Relaxed structures from a DFT study of these cases:
- a Si vacancy with added H near the interface of SiO2 on Si0.75Ge0.25(001) strained to Si
- a Si vacancy near the interface of SiO2 on Si0.75Ge0.25(001) strained to Si

They can include metastable forms and reference structures, such as a clean host or a free molecule. Learned potentials proposed many of the starting structures, and made any amorphous part.

A periodic cell (Ge20H7O69Si112, net moment 1 μB), relaxed in r2SCAN:
208
Lattice="10.8886 0 0 0 10.8886 0 0.5327 0.1803 30.2467" pbc="T T T"
O 2.815 8.219 0.124
O 8.328 2.728 0.229
Si 4.413 4.127 0.637
Si 1.656 7.129 0.574
Si 3.937 9.341 0.596
Si 1.28 1.312 0.701
Si 7.454 7.398 0.734
Si 9.145 9.122 0.723
Si 7.255 1.587 0.754
Si 9.438 3.8 0.819
Si 2.808 5.433 1.818
Si 2.827 0.058 1.942
Si 8.314 5.542 1.943
Si 0.098 8.225 1.944
Si 5.578 8.222 1.91
Si 5.69 2.784 2.047
Si 8.296 10.866 2.074
Si 0.043 2.633 2.164
Si 4.202 6.792 3.228
Si 4.215 1.415 3.297
Si 1.499 4.094 3.292
Si 9.703 6.818 3.339
Si 1.47 9.574 3.319
Si 7.001 4.169 3.383
Si 6.85 9.566 3.375
Si 9.613 1.292 3.499
Si 2.866 8.184 4.624
Si 2.874 2.774 4.67
Ge 0.133 5.425 4.73
Ge 5.526 5.463 4.718
Si 8.298 8.196 4.662
Ge 5.503 0.032 4.756
Si 8.307 2.766 4.759
Ge 0.121 10.833 4.82
Ge 1.522 1.415 6.112
Ge 6.92 1.416 6.146
Si 4.178 4.085 6.122
Si 9.66 4.071 6.148
Ge 1.528 6.844 6.097
Ge 6.953 6.856 6.1
Si 4.151 9.511 6.106
Si 9.601 9.473 6.152
Si 11.016 2.737 7.518
Si 5.53 2.761 7.515
Si 2.851 5.446 7.504
Si 8.296 5.441 7.481
Si 5.552 8.204 7.476
Si 10.991 8.154 7.5
Si 2.838 10.887 7.491
Si 8.275 10.873 7.501
Si 4.169 1.386 8.847
Si 9.639 1.351 8.836
Si 6.937 4.09 8.846
Si 4.217 6.829 8.831
Si 1.471 9.524 8.836
Si 1.494 4.079 8.877
Si 9.644 6.784 8.856
Si 6.898 9.538 8.873
Si 2.858 2.738 10.25
Si 8.298 2.721 10.184
Ge 5.548 5.436 10.238
Si 2.88 8.209 10.175
Si 8.277 8.153 10.187
Ge 10.981 10.863 10.243
Ge 10.983 5.402 10.273
Ge 5.498 10.914 10.258
Ge 6.892 1.447 11.633
Si 9.593 4.004 11.646
Ge 1.553 6.847 11.585
Si 9.568 9.493 11.592
Ge 1.494 1.37 11.656
Si 4.193 4.08 11.658
Ge 6.924 6.838 11.653
Si 4.122 9.56 11.655
Si 10.989 8.187 12.911
Si 8.205 10.846 12.93
Si 10.994 2.689 13.05
Si 8.213 5.35 13.003
Si 2.9 5.459 13.039
Si 5.532 8.245 12.976
Si 5.542 2.799 13.102
H 10.918 5.48 13.127
Si 2.795 10.884 13.116
Si 10.06 6.343 14.006
Si 9.583 1.229 14.274
Si 6.846 9.585 14.345
Si 4.209 1.387 14.438
Si 1.559 4.041 14.37
Si 4.276 6.882 14.366
Si 1.357 9.443 14.38
Si 6.932 4.13 14.523
Si 10.532 10.434 15.645
Si 8.309 2.582 15.687
Si 2.771 8.111 15.687
Si 3.037 2.904 15.798
Ge 11.093 5.297 15.897
Ge 5.854 5.853 15.884
Ge 5.522 10.886 15.873
O 0.395 0.31 16.888
O 2.212 2.188 17.049
Si 10.025 3.481 16.972
Si 4.217 4.58 17.038
Si 1.8 6.528 17.128
Si 8.889 9.297 17.139
Si 3.927 9.561 17.079
Si 7.229 1.09 17.159
Si 0.689 1.794 17.461
Ge 7.152 7.44 17.504
O 3.002 5.527 17.632
O 8.193 10.724 17.63
H 3.002 10.493 17.778
H 9.583 3.844 18.332
O 4.964 3.854 18.285
O 1.111 7.195 18.441
O 9.866 8.806 18.378
O 6.824 1.982 18.471
Si 5.36 8.588 18.616
O 0.561 1.624 19.047
Si 6.286 3.388 19.083
O 7.446 4.53 19.068
O 9.636 6.278 19.204
Si 10.609 7.587 19.163
Si 8.015 6.042 19.359
O 5.862 9.918 19.458
O 4.781 7.534 19.747
Si 10.935 1.295 20.518
O 5.798 3.139 20.589
O 11.007 8.107 20.639
O 9.313 1.158 20.698
O 7.772 6.329 20.954
Si 5.593 10.435 20.974
O 0.669 10.743 20.952
O 4.616 0.821 21.066
O 3.203 2.977 21.264
O 0.55 2.536 21.392
Si 4.566 7.666 21.356
Si 4.681 2.385 21.482
Si 10.894 9.41 21.589
O 7.008 10.896 21.583
O 3.05 7.217 21.699
Si 8.572 0.237 21.823
O 1.557 4.931 21.82
O 4.888 9.206 21.772
O 9.312 9.684 21.837
Si 1.801 3.32 22.019
O 5.553 6.706 22.19
Si 7.049 6.139 22.395
Si 2.368 6.075 22.623
O 7.02 4.581 22.856
O 5.206 2.597 23.003
O 0.752 9.142 22.986
O 8.761 0.949 23.254
O 3.552 5.275 23.387
O 1.799 2.801 23.54
O 7.752 7.001 23.576
Si 6.24 3.536 23.827
O 1.444 6.746 23.756
H 2.281 3.275 24.225
Si 0.693 8.098 24.21
O 10.065 7.723 24.542
O 7.245 2.576 24.645
Si 8.129 1.224 24.706
O 5.418 4.402 24.926
Si 3.999 5.161 24.924
Si 8.6 7.232 24.936
O 7.221 10.828 25.146
O 1.38 8.742 25.502
O 2.832 4.26 25.609
O 4.108 6.623 25.577
O 9.369 1.467 25.715
O 8.69 5.82 25.74
O 7.972 8.387 25.895
O 5.458 8.884 25.972
H 2.887 10.671 26.142
Si 6.915 9.589 26.152
O 0.777 2.753 26.404
Si 4.57 7.715 26.677
Si 2.176 9.506 26.679
Si 10.175 2.27 26.856
Si 2.061 3.611 26.874
O 9.346 3.626 27.205
Si 8.961 5.203 27.212
O 3.258 8.439 27.291
O 3.121 2.637 27.602
O 5.274 4.203 27.663
O 6.965 10.221 27.651
O 1.656 4.832 27.839
O 5.422 6.888 27.794
O 1.119 10.006 27.799
O 5.398 1.488 27.948
O 10.184 6.05 27.891
O 10.354 1.223 28.086
O 7.606 5.378 28.071
Si 4.582 2.85 28.252
Si 6.026 5.485 28.344
Si 6.167 0.267 28.703
Si 0.574 5.575 28.775
Si 11.022 10.807 28.796
O 9.912 9.778 29.392
O 1.352 6.794 29.495
H 7.71 7.349 29.544
O 5.1 10.229 29.501
O 7.22 0.963 29.7
O 4.444 3.127 29.844
O 10.908 4.499 29.837
O 5.772 5.393 29.949
H 2.339 2.437 29.96
O 0.934 0.386 30.116

A periodic cell (Ge20H7O69Si112, charge +1), relaxed in HSE06:
208
Lattice="10.8886 0 0 0 10.8886 0 0.5327 0.1803 30.2467" pbc="T T T"
O 2.825 8.208 0.161
O 8.329 2.729 0.266
Si 4.42 4.13 0.641
Si 1.666 7.117 0.592
Si 3.944 9.332 0.622
Si 1.285 1.292 0.707
Si 9.155 9.118 0.732
Si 7.257 1.582 0.769
Si 9.443 3.797 0.842
Si 7.464 7.39 0.753
Si 2.824 5.431 1.833
Si 5.59 8.211 1.925
Si 2.823 0.043 1.96
Si 8.318 5.538 1.964
Si 0.1 8.215 1.954
Si 5.687 2.778 2.054
Si 8.303 10.858 2.08
Si 0.056 2.622 2.169
Si 4.21 6.787 3.238
Si 4.213 1.409 3.302
Si 1.512 4.084 3.294
Si 1.471 9.559 3.328
Si 7.002 4.161 3.387
Si 9.7 6.821 3.353
Si 6.862 9.557 3.379
Si 9.62 1.285 3.5
Si 2.872 8.175 4.625
Si 2.878 2.768 4.68
Ge 0.139 5.419 4.719
Ge 5.531 5.454 4.724
Si 8.298 8.197 4.683
Ge 5.509 10.911 4.747
Si 8.313 2.759 4.752
Ge 0.122 10.822 4.822
Ge 1.523 1.402 6.114
Ge 6.926 1.404 6.133
Si 4.187 4.079 6.127
Si 9.665 4.068 6.133
Ge 1.529 6.834 6.088
Ge 6.944 6.849 6.115
Si 4.16 9.503 6.096
Si 9.604 9.478 6.169
Si 5.541 2.744 7.504
Si 11.014 2.738 7.505
Si 2.85 5.441 7.496
Si 8.304 5.427 7.474
Si 11.002 8.145 7.494
Si 5.534 8.199 7.489
Si 2.854 10.874 7.478
Si 8.278 10.888 7.513
Si 4.177 1.375 8.831
Si 9.633 1.392 8.847
Si 6.949 4.068 8.831
Si 4.176 6.832 8.846
Si 9.648 6.778 8.839
Si 1.493 9.511 8.818
Si 1.506 4.062 8.856
Si 6.9 9.534 8.859
Si 2.868 2.726 10.231
Si 8.299 2.753 10.24
Ge 5.528 5.402 10.179
Ge 10.995 5.387 10.242
Si 8.283 8.148 10.16
Si 2.837 8.196 10.231
Ge 5.501 10.905 10.244
Ge 11.015 10.883 10.178
Si 9.628 9.501 11.501
Ge 1.517 1.348 11.632
Ge 6.888 1.424 11.642
Si 4.209 4.056 11.632
Ge 1.499 6.786 11.634
Ge 6.919 6.779 11.571
Si 9.646 4.05 11.681
Si 4.136 9.555 11.656
Si 5.557 8.191 12.919
Si 10.911 8.155 12.919
Si 8.259 10.805 12.861
Si 10.994 2.649 13.02
Si 2.934 5.446 13.013
Si 8.261 5.424 13.024
Si 5.548 2.792 13.101
Si 2.8 10.86 13.114
Si 9.114 7.285 14.171
Si 7.123 9.301 14.241
Si 9.581 1.199 14.254
Si 1.538 4.045 14.267
Si 4.25 1.334 14.43
Si 4.294 6.87 14.352
Si 1.331 9.425 14.355
Si 6.944 4.151 14.498
H 9.915 6.558 15.454
Si 8.301 2.571 15.638
Si 2.788 8.123 15.649
Si 10.535 10.429 15.648
Si 3.042 2.912 15.813
Ge 5.694 10.732 15.782
Ge 11.157 5.246 15.897
Ge 5.88 5.87 15.889
O 0.439 0.339 16.838
Si 9.995 3.474 16.943
Si 4.233 4.6 17.033
Si 4.002 9.551 17.015
Si 7.262 1.08 17.139
O 2.205 2.234 17.062
Si 1.834 6.579 17.129
Si 8.918 9.319 17.199
Si 0.689 1.805 17.456
O 3.001 5.538 17.599
Ge 7.16 7.452 17.553
H 3.126 10.597 17.607
O 8.249 10.759 17.665
O 4.968 3.883 18.28
H 9.555 3.881 18.287
O 6.799 2.003 18.398
O 1.104 7.204 18.424
O 9.89 8.812 18.415
Si 5.349 8.597 18.64
O 0.485 1.629 19.023
Si 6.287 3.391 19.071
O 7.454 4.529 19.064
O 9.649 6.281 19.214
Si 10.623 7.587 19.194
Si 8.032 6.03 19.39
O 5.835 9.933 19.462
O 4.754 7.55 19.752
Si 10.926 1.308 20.524
O 5.806 3.108 20.564
O 9.313 1.18 20.735
O 11.04 8.114 20.653
O 0.672 10.757 20.933
O 7.793 6.307 20.974
Si 5.592 10.437 20.989
O 4.612 0.817 21.08
O 3.219 2.991 21.249
O 0.579 2.557 21.352
Si 4.566 7.669 21.369
Si 4.686 2.382 21.479
Si 10.909 9.428 21.593
O 7.016 10.887 21.569
O 3.056 7.223 21.711
Si 8.574 0.234 21.839
O 1.571 4.941 21.82
O 4.897 9.204 21.781
O 9.325 9.689 21.815
Si 1.819 3.333 22.008
O 5.571 6.707 22.171
Si 7.056 6.134 22.415
Si 2.365 6.088 22.636
O 7.01 4.581 22.871
O 5.213 2.598 22.989
O 0.757 9.174 22.992
O 8.748 0.913 23.28
O 3.543 5.296 23.406
O 1.81 2.796 23.518
O 7.753 6.994 23.593
O 1.423 6.768 23.742
Si 6.232 3.53 23.835
H 2.243 3.279 24.227
Si 0.687 8.121 24.211
O 10.056 7.757 24.527
O 7.238 2.567 24.64
Si 8.118 1.216 24.727
O 5.396 4.378 24.929
Si 3.987 5.153 24.941
Si 8.607 7.245 24.947
O 7.206 10.832 25.178
O 1.375 8.75 25.504
O 2.81 4.255 25.609
O 4.113 6.606 25.601
O 9.358 1.475 25.725
O 8.725 5.84 25.754
O 7.97 8.396 25.9
O 5.459 8.868 25.993
H 2.888 10.67 26.147
Si 6.906 9.586 26.174
O 0.777 2.739 26.414
Si 4.566 7.704 26.695
Si 2.175 9.507 26.683
Si 10.172 2.268 26.864
Si 2.054 3.602 26.882
O 9.357 3.632 27.21
Si 8.973 5.209 27.223
O 3.251 8.433 27.291
O 3.126 2.643 27.607
O 5.29 4.192 27.677
O 6.95 10.214 27.673
O 5.409 6.878 27.816
O 1.119 10.006 27.803
O 1.643 4.814 27.851
O 10.188 6.046 27.924
O 5.388 1.483 27.983
O 10.348 1.214 28.088
O 7.609 5.388 28.063
Si 4.582 2.851 28.266
Si 6.032 5.479 28.352
Si 6.164 0.265 28.728
Si 0.578 5.563 28.796
Si 11.021 10.803 28.798
O 9.921 9.77 29.405
O 1.372 6.769 29.519
O 5.11 10.229 29.541
H 7.722 7.329 29.568
O 7.221 0.963 29.719
O 4.43 3.143 29.853
O 10.912 4.5 29.868
H 2.374 2.408 29.978
O 5.792 5.383 29.959
O 0.929 0.386 30.118

A periodic cell (Ge20H7O69Si112, charge +1), relaxed in HSE06:
208
Lattice="10.8886 0 0 0 10.8886 0 0.5327 0.1803 30.2467" pbc="T T T"
O 2.819 8.214 0.158
O 8.323 2.735 0.263
Si 4.416 4.134 0.64
Si 1.66 7.122 0.589
Si 3.938 9.337 0.619
Si 1.281 1.298 0.704
Si 7.459 7.396 0.749
Si 9.15 9.123 0.729
Si 7.252 1.588 0.767
Si 9.438 3.802 0.839
Si 2.819 5.436 1.83
Si 5.584 8.217 1.921
Si 2.818 0.049 1.957
Si 8.313 5.545 1.961
Si 0.094 8.222 1.951
Si 5.683 2.783 2.053
Si 8.299 10.864 2.077
Si 0.051 2.627 2.165
Si 4.205 6.792 3.235
Si 4.207 1.416 3.3
Si 1.507 4.088 3.289
Si 1.466 9.565 3.326
Si 6.997 4.168 3.385
Si 9.693 6.83 3.351
Si 6.857 9.562 3.374
Si 9.615 1.291 3.497
Si 2.867 8.181 4.621
Ge 5.505 0.028 4.742
Si 2.873 2.774 4.678
Si 8.309 2.766 4.748
Ge 0.134 5.425 4.711
Ge 5.525 5.461 4.721
Si 8.291 8.206 4.683
Ge 0.117 10.829 4.82
Ge 1.517 1.409 6.112
Ge 6.921 1.41 6.127
Si 4.182 4.086 6.126
Si 9.662 4.077 6.127
Ge 1.524 6.838 6.082
Ge 6.936 6.857 6.114
Si 4.155 9.51 6.09
Si 9.598 9.488 6.169
Si 5.539 2.748 7.499
Si 11.009 2.75 7.5
Si 2.844 5.449 7.494
Si 8.301 5.436 7.467
Si 10.996 8.148 7.487
Si 5.524 8.207 7.489
Si 2.851 10.879 7.473
Si 8.273 10.899 7.514
Si 4.173 1.381 8.826
Si 9.626 1.412 8.846
Si 6.948 4.075 8.821
Si 4.165 6.841 8.848
Si 9.642 6.785 8.836
Si 1.489 9.511 8.808
Si 1.501 4.071 8.856
Si 6.893 9.542 8.857
Si 2.864 2.731 10.225
Si 8.298 2.777 10.247
Ge 5.53 5.41 10.165
Ge 10.989 5.395 10.242
Si 2.82 8.2 10.238
Si 8.278 8.155 10.157
Ge 5.495 10.913 10.242
Ge 11.008 10.887 10.155
Si 9.626 9.519 11.484
Ge 1.513 1.339 11.61
Ge 6.888 1.437 11.634
Si 4.213 4.065 11.617
Ge 6.915 6.777 11.563
Si 9.637 4.083 11.701
Ge 1.468 6.803 11.652
Si 4.131 9.556 11.652
Si 8.251 10.815 12.843
Si 5.556 8.195 12.906
Si 10.867 8.174 12.935
Si 10.985 2.63 12.996
Si 2.944 5.458 12.996
Si 5.551 2.806 13.095
Si 8.271 5.477 13.062
Si 2.795 10.865 13.107
Si 9.579 1.191 14.248
Si 1.582 3.993 14.21
Si 9.04 7.389 14.23
Si 7.154 9.275 14.22
Si 4.3 6.873 14.346
Si 1.325 9.429 14.348
Si 4.265 1.327 14.416
Si 6.952 4.163 14.494
Si 8.296 2.563 15.63
H 9.534 7.015 15.622
Si 2.785 8.124 15.634
Si 10.522 10.414 15.646
Si 3.066 2.891 15.822
Ge 5.703 10.715 15.761
Ge 0.422 5.071 15.923
Ge 5.881 5.871 15.888
O 0.411 0.307 16.859
O 2.202 2.192 17.039
Si 9.99 3.439 16.954
Si 4.243 4.602 17.04
Si 3.998 9.551 17.002
Si 7.255 1.072 17.133
Si 1.855 6.578 17.12
Si 8.895 9.312 17.195
Si 0.693 1.768 17.464
O 3.028 5.555 17.619
Ge 7.138 7.457 17.564
H 3.123 10.606 17.577
O 8.243 10.758 17.669
O 4.97 3.878 18.286
H 9.582 3.895 18.292
O 6.797 1.999 18.392
O 1.082 7.191 18.392
O 9.875 8.806 18.405
Si 5.328 8.598 18.641
O 0.512 1.626 19.034
Si 6.29 3.384 19.072
O 7.457 4.522 19.061
O 9.64 6.274 19.206
Si 10.612 7.581 19.178
Si 8.024 6.028 19.387
O 5.817 9.935 19.46
O 4.727 7.556 19.754
Si 10.937 1.299 20.531
O 5.813 3.099 20.566
O 11.043 8.107 20.633
O 9.322 1.173 20.731
O 0.679 10.746 20.934
O 7.788 6.305 20.972
Si 5.589 10.434 20.991
O 4.611 0.814 21.09
O 3.223 2.992 21.246
O 0.584 2.546 21.364
Si 4.556 7.67 21.373
Si 4.688 2.381 21.482
Si 10.912 9.414 21.583
O 7.02 10.881 21.558
O 3.047 7.224 21.724
Si 8.577 0.225 21.832
O 1.571 4.935 21.828
O 4.898 9.202 21.787
O 9.327 9.679 21.805
Si 1.826 3.327 22.014
O 5.564 6.702 22.164
Si 7.051 6.135 22.413
Si 2.362 6.082 22.645
O 7.01 4.582 22.869
O 5.212 2.601 22.992
O 0.758 9.152 22.981
O 8.749 0.903 23.275
O 3.546 5.292 23.409
O 1.828 2.786 23.522
O 7.745 6.998 23.59
Si 6.235 3.531 23.835
O 1.418 6.754 23.755
H 2.258 3.272 24.231
Si 0.682 8.113 24.21
O 10.05 7.756 24.525
O 7.244 2.566 24.632
Si 8.12 1.213 24.721
O 5.401 4.38 24.932
Si 3.991 5.152 24.944
Si 8.6 7.247 24.945
O 7.205 10.834 25.176
O 1.37 8.753 25.499
O 2.814 4.253 25.611
O 4.115 6.607 25.6
O 9.361 1.474 25.718
O 8.716 5.841 25.75
O 7.965 8.397 25.899
O 5.455 8.872 25.992
H 2.883 10.671 26.142
Si 6.903 9.589 26.173
O 0.774 2.744 26.41
Si 4.563 7.707 26.694
Si 2.17 9.508 26.678
Si 10.17 2.271 26.859
Si 2.052 3.605 26.882
O 9.351 3.632 27.202
Si 8.967 5.21 27.219
O 3.245 8.434 27.287
O 3.12 2.645 27.611
O 5.282 4.198 27.676
O 6.946 10.219 27.671
O 1.64 4.819 27.848
O 5.407 6.882 27.816
O 1.113 10.008 27.797
O 10.182 6.047 27.917
O 5.385 1.488 27.98
O 10.345 1.218 28.084
O 7.604 5.387 28.06
Si 4.577 2.855 28.266
Si 6.028 5.483 28.351
Si 6.16 0.27 28.725
Si 0.573 5.568 28.792
Si 11.018 10.807 28.794
O 9.918 9.775 29.402
O 1.365 6.775 29.515
O 5.104 10.234 29.538
H 7.717 7.335 29.563
O 7.216 0.968 29.717
O 4.428 3.146 29.853
O 10.906 4.505 29.864
H 2.37 2.416 29.977
O 5.788 5.386 29.957
O 0.928 0.39 30.112

A periodic cell (Ge20H7O69Si112, net moment 1 μB), relaxed in HSE06:
208
Lattice="10.8886 0 0 0 10.8886 0 0.5327 0.1803 30.2467" pbc="T T T"
O 2.813 8.221 0.156
O 8.317 2.742 0.263
Si 4.416 4.14 0.645
Si 1.656 7.128 0.594
Si 3.934 9.343 0.623
Si 1.279 1.307 0.707
Si 9.149 9.132 0.734
Si 7.248 1.594 0.772
Si 9.431 3.809 0.845
Si 7.457 7.405 0.755
Si 2.816 5.442 1.833
Si 5.58 8.224 1.926
Si 2.814 0.056 1.961
Si 8.309 5.553 1.968
Si 0.091 8.229 1.957
Si 5.679 2.79 2.059
Si 8.295 10.872 2.083
Si 0.044 2.632 2.169
Si 4.201 6.8 3.241
Si 4.202 1.424 3.307
Si 1.502 4.095 3.294
Si 1.462 9.574 3.333
Si 6.992 4.177 3.393
Si 9.688 6.839 3.359
Si 6.851 9.571 3.38
Si 9.61 1.299 3.505
Si 2.862 8.189 4.628
Si 2.868 2.782 4.686
Ge 0.131 5.434 4.718
Ge 5.52 5.47 4.731
Si 8.285 8.216 4.692
Ge 5.501 0.036 4.751
Si 8.304 2.776 4.757
Ge 0.113 10.839 4.829
Ge 1.512 1.42 6.124
Ge 6.916 1.421 6.137
Si 4.176 4.096 6.136
Si 9.657 4.089 6.135
Ge 1.518 6.848 6.092
Ge 6.929 6.869 6.125
Si 4.15 9.518 6.099
Si 9.591 9.5 6.179
Si 5.534 2.759 7.51
Si 11.005 2.764 7.511
Si 8.297 5.449 7.476
Si 2.837 5.459 7.505
Si 5.516 8.217 7.502
Si 10.988 8.159 7.496
Si 2.847 10.887 7.483
Si 8.27 10.914 7.527
Si 4.17 1.389 8.837
Si 6.946 4.087 8.83
Si 9.638 6.795 8.849
Si 1.482 9.521 8.816
Si 9.623 1.43 8.861
Si 1.497 4.082 8.873
Si 4.154 6.849 8.862
Si 6.888 9.554 8.867
Si 2.861 2.737 10.238
Ge 5.521 5.414 10.173
Si 8.271 8.167 10.165
Ge 11.011 10.906 10.165
Si 8.3 2.802 10.262
Ge 10.984 5.408 10.259
Si 2.801 8.204 10.25
Ge 5.492 10.925 10.254
Si 9.618 9.542 11.485
Ge 1.505 1.361 11.635
Ge 6.882 1.464 11.639
Si 4.202 4.076 11.633
Ge 6.898 6.791 11.566
Si 9.636 4.107 11.732
Ge 1.45 6.814 11.683
Si 4.11 9.57 11.653
Si 8.25 10.848 12.838
Si 5.534 8.209 12.894
Si 10.842 8.198 12.949
Si 11.005 2.672 13.029
Si 2.919 5.447 13.015
Si 5.544 2.814 13.109
Si 8.259 5.509 13.077
Si 2.794 10.877 13.121
Si 8.969 7.464 14.218
Si 7.152 9.285 14.184
Si 9.586 1.21 14.251
Si 1.61 3.988 14.292
Si 4.289 6.878 14.335
Si 4.294 1.307 14.44
Si 1.33 9.428 14.359
Si 6.962 4.161 14.502
H 9.36 7.184 15.635
Si 2.765 8.09 15.647
Si 10.525 10.422 15.648
Si 8.324 2.579 15.653
Ge 5.726 10.692 15.747
Si 3.08 2.855 15.801
Ge 11.162 5.214 15.8
Ge 5.866 5.862 15.878
O 0.403 0.289 16.882
Si 10.055 3.463 16.922
O 2.214 2.163 17.026
Si 4.231 4.575 17.024
Si 4.003 9.533 16.976
Si 7.269 1.064 17.12
Si 1.807 6.49 17.084
Si 8.897 9.308 17.184
Si 0.693 1.773 17.448
Ge 7.134 7.45 17.55
O 3.028 5.528 17.61
H 3.148 10.604 17.554
O 8.249 10.75 17.679
O 4.977 3.876 18.281
H 9.609 3.879 18.264
O 6.793 1.98 18.388
O 1.092 7.148 18.386
O 9.884 8.785 18.386
Si 5.322 8.587 18.624
O 0.556 1.626 19.035
Si 6.294 3.371 19.056
O 7.462 4.507 19.066
O 9.638 6.262 19.211
Si 10.623 7.557 19.151
Si 8.022 6.02 19.368
O 5.812 9.921 19.457
O 4.723 7.552 19.754
Si 10.95 1.29 20.511
O 5.817 3.087 20.557
O 11.047 8.093 20.613
O 9.333 1.162 20.717
O 0.683 10.733 20.926
O 7.78 6.304 20.96
Si 5.591 10.424 20.98
O 4.612 0.803 21.096
O 3.225 2.982 21.246
O 0.583 2.523 21.381
Si 4.557 7.666 21.366
Si 4.693 2.372 21.469
O 7.024 10.875 21.549
Si 10.912 9.397 21.557
O 3.048 7.221 21.731
Si 8.584 0.215 21.812
O 1.572 4.921 21.83
O 4.904 9.195 21.791
O 9.329 9.668 21.793
Si 1.826 3.312 22.011
O 5.559 6.698 22.169
Si 7.05 6.135 22.396
Si 2.362 6.074 22.639
O 7.013 4.583 22.866
O 5.212 2.599 22.984
O 0.752 9.136 22.964
O 8.752 0.89 23.262
O 3.544 5.286 23.409
O 1.836 2.783 23.527
O 7.745 6.995 23.582
Si 6.236 3.528 23.822
O 1.414 6.741 23.753
H 2.275 3.277 24.223
Si 0.681 8.105 24.196
O 10.05 7.753 24.529
O 7.249 2.563 24.618
Si 8.127 1.211 24.703
O 5.404 4.371 24.928
Si 3.998 5.151 24.939
Si 8.596 7.245 24.936
O 7.212 10.836 25.176
O 1.371 8.751 25.483
O 2.821 4.263 25.621
O 4.129 6.607 25.592
O 9.368 1.48 25.701
O 8.711 5.841 25.747
O 7.961 8.396 25.893
O 5.454 8.88 25.996
H 2.881 10.668 26.14
Si 6.905 9.593 26.171
O 0.777 2.751 26.41
Si 4.565 7.708 26.689
Si 2.165 9.503 26.668
Si 10.17 2.272 26.849
Si 2.054 3.611 26.884
O 9.349 3.633 27.195
Si 8.966 5.211 27.214
O 3.241 8.429 27.277
O 3.12 2.647 27.613
O 5.284 4.2 27.676
O 6.948 10.222 27.67
O 5.407 6.885 27.814
O 1.105 10.002 27.785
O 1.639 4.821 27.855
O 10.183 6.047 27.911
O 5.384 1.49 27.979
O 10.343 1.215 28.07
O 7.605 5.389 28.059
Si 4.579 2.858 28.268
Si 6.028 5.485 28.351
Si 6.16 0.272 28.727
Si 0.57 5.571 28.795
Si 11.02 10.809 28.787
O 9.921 9.784 29.405
O 1.36 6.779 29.518
O 5.103 10.236 29.536
H 7.717 7.343 29.568
O 7.213 0.974 29.718
O 4.432 3.15 29.853
O 10.897 4.509 29.863
H 2.37 2.437 29.992
O 5.787 5.39 29.956
O 0.944 0.403 30.091
